Computed values

r²SCAN+SOC predicts that Pt4Cu3Al3 (space group P3m1) has a mean density of states in a window of roughly ±0.2 eV centred on EF of 0.370 states/eV per atom.
PBEsol gives WPt3 (space group P63/mmc) a mean density of states in a window of roughly ±0.2 eV centred on EF of 0.577 states/eV per atom.